Simulation summary

Crystal; Functional; Remark; Result
a-SiO₂–B₂O₃–P₂O₅ (73.4 mol% SiO₂, 20.3 mol% B₂O₃, 6.3 mol% P₂O₅); r²SCAN; a learned potential made the glass; static dielectric constant 3.69
a-Si₀.₃₈Al₀.₃₇Zr₀.₂₅O₀.₇₃N₀.₇₃; r2SCAN with HSE06's shift; a learned potential made the glass; "calculated Tauc gap 3.70 eV; refractive index at 633 nm 2.042"